Simulation summary

When Ir_Al in NiAl (Pm3̄m) is calculated with LAK + defect scattering theory (remark: not checked against measurements), the residual resistivity increase per at.% of defects, dilute limit is 10.4 μΩ cm per at.%.
When a t-Hf₀.₅Zr₀.₅O₂ (101) slab in vacuum (P42/nmc, 5 cation layers) (layered order with alternate Hf and Zr planes, 3.6 × 3.6 × 5.2 Å reference cell for indices, +3% biaxial lattice strain, no surface passivation) is calculated with one-shot HSE06 on r²SCAN+rVV10 orbitals and geometries (remark: not checked against measurements; it may have no barrier to the lower form; only metastable; the k-mesh can miss a band edge), the depth of the bulk conduction band minimum below the vacuum level of the positive polar face is 2.11 eV and the bulk-based EA of the negatively polarized surface is 2.22 eV.
When one N2 molecule in carbon-bridged OSG (SiCOH) with bridging CH₂:O = 1:3 (model Si₃₂C₁₆O₄₈H₃₂) (lowest-energy solute site in one amorphous cell, centred 2.76 Å from the nearest atom of the solute-free host, minimum solute–host separation r(N–H) = 2.59 Å) is calculated with rev-vdW-DF2 on r²SCAN+rVV10 geometries (remark: not checked against measurements; the glass is a bond-switching model), the solution energy E_sol (gas-phase reference, negative = bound) is -0.29 eV.
When the reaction CH3CNHC* → CH3CNC* + H* on Ru(10-15) is calculated with r²SCAN+rVV10//rev-vdW-DF2 (remark: the same calculation in rev-vdW-DF2 missed its lab check), the forward activation barrier from the adsorbed reactant is 1.28 eV.
When a Ga atom (bonded to 4 O at 1.86 to 1.90 Å) (the lower in coupling of 2 such) in amorphous Ga2O3 (defect-free, quenched sample 3) is calculated with LAK on r²SCAN geometries (remark: such values missed their lab check; a learned potential made the glass; the sign means little, as η is near 1), the C_Q(⁷¹Ga) is -16.9 MHz.
When Y dopant on the Hf site at the 180° (110) domain wall in orthorhombic Pca2_1 HfO₂ (with the tetragonal pattern reversed and the polar layers in register, charge -1, defect at (0, 0, 0) of the non-polar parent's cell, one defect per 73 Å² of wall) is calculated with HSE06 on r²SCAN+rVV10 geometries (remark: not checked against measurements; uncorrected for its images' field, which can attract the wall), the E_bind (defect–wall, positive when attractive) is 0.049 eV and the unsigned energy difference of the defect between the two domains is 0.001 eV.
We ran r2SCAN on Zn_Ti in TiC (Fm3̄m) and found that its q_Bader(Zn) is 1.03 e, its local magnetic moment on Zn is 0.0 Bohr magnetons, its relaxation volume ΔV_rel is 1.8 Å³ and its d_min(Zn-C) is 2.23 angstrom.
When the reaction O-GaMe2* + O → O-GaMe(CH2)* + OH (hydrogen abstraction by a radical; following O-H* + GaMe3 → O-GaMe2* + CH4; the grafted Ga is bonded to one O and one OH of the surface) on OH-terminated α-cristobalite SiO₂(101) with 4.9 OH nm⁻² as single silanols (in-plane supercell area of 1.63 nm²) is calculated with r²SCAN+rVV10 (remark: not checked against measurements; no other adsorption site was searched), the E_ads before reaction (negative = bound) is -0.41 eV.